Meep, on r2SCAN gives Pd$_4$Mn in I4/m a wire-grid extinction ratio at 248 nm of 20.5 dB and a wire-grid transmittance at 248 nm of 45 %.
Meep, on r2SCAN gives PdScSi in Pnma a wire-grid extinction ratio at 248 nm of 30.7 dB and a wire-grid transmittance at 248 nm of 45 %.
Meep, on r2SCAN gives SnSc$_2$O in Pnma a wire-grid extinction ratio at 248 nm of 23.2 dB and a wire-grid transmittance at 248 nm of 44 %.
Meep, on r2SCAN gives SnNi$_4$As$_3$ in Imm2 a wire-grid extinction ratio at 248 nm of 28.3 dB and a wire-grid transmittance at 248 nm of 49 %.
Meep, on r2SCAN predicts that FeSc$_6$Sb$_2$ in P-62m has a wire-grid extinction ratio at 248 nm of 27.3 dB and a wire-grid transmittance at 248 nm of 45 %.
Meep, on r2SCAN gives 1T-TiTe$_2$ a wire-grid extinction ratio at 248 nm of 22.3 dB and a wire-grid transmittance at 248 nm of 44 %.
Meep, on r2SCAN with the gap of HSE06 gives rhombohedral Al$_4$C$_3$ (gap: HSE06, wavelength: 248, period: 100, width: 30, height: 300) a wire-grid extinction ratio at 248 nm of 33.0 dB and a wire-grid transmittance at 248 nm of 2 %.
Meep, on r2SCAN gives Nd2BiSb in R-3m a wire-grid extinction ratio at 248 nm of 29.0 dB and a wire-grid transmittance at 248 nm of 47 %.
Meep, on r2SCAN+rVV10 with the gap of HSE06 predicts that HgAg$_2$Se$_2$ in C2/m has a wire-grid extinction ratio at 248 nm of 32.2 dB and a wire-grid transmittance at 248 nm of 44 %.
Meep, on r2SCAN gives Al$_2$Cu$_4$Y in I4/mmm a wire-grid extinction ratio at 248 nm of 21.1 dB and a wire-grid transmittance at 248 nm of 46 %.
Meep, on r2SCAN gives cubic TiO a wire-grid extinction ratio at 248 nm of -0.1 dB and a wire-grid transmittance at 248 nm of 68 %.
Meep, on r2SCAN gives Ga$_2$Co$_5$Fe in I4/mmm a wire-grid extinction ratio at 248 nm of 23.4 dB and a wire-grid transmittance at 248 nm of 44 %.
an index that was given by hand predicts that Al$_3$MnTa$_2$ in R-3m (gap: HSE06, wavelength: 248, period: 100, width: 30, height: 150) (remark: with an index that was given by hand) has a wire-grid extinction ratio at 248 nm of 26.9 dB, a wire-grid transmittance at 248 nm of 50 %, a film's refractive index n at 248 nm of 1.69 and a film's extinction coefficient k at 248 nm of 2.71.
Meep, on r2SCAN gives ZnIr$_2$Pu$_2$ in Immm a wire-grid extinction ratio at 248 nm of 29.1 dB and a wire-grid transmittance at 248 nm of 49 %.
Meep, on r2SCAN predicts that Cr8Tc in I4/mmm has a wire-grid extinction ratio at 248 nm of 29.9 dB and a wire-grid transmittance at 248 nm of 60 %.
Meep, on r2SCAN+rVV10 gives Mg$_2$BaLi$_2$Ge$_2$ in R-3m a wire-grid extinction ratio at 248 nm of 22.6 dB and a wire-grid transmittance at 248 nm of 51 %.